crystal & case & method & remark & length of the new Mo-F bond in the product [Å] & length of the new O-Al bond in the product [Å] \\
\hline
Al2O3 (amorphous, 7.2 surface F per nm²) & reaction F* + MoOCl4 → MoOFCl4* (bound by one of its O in the place of that F), slab cell with a surface area of 1.11 nm² & r²SCAN+rVV10 & one patch of a glass that a learned potential made; the slab has a lower form & 2.08 & 1.82 \\